Simulation summary

atomic hydrogen incorporated interstitially just below the Si-terminated (011) facet of PtSi, axes b < a < c, 1.3 H atoms/nm², most stable site 2.37 to 4.73 Å deep
functional: RPBE on rescaled rev-vdW-DF2 geometries
remark: the same calculation in rev-vdW-DF2 missed its lab check on pure metals; reference state: run without spin, though it may be magnetic
energy relative to H on the surface: 2.02 eV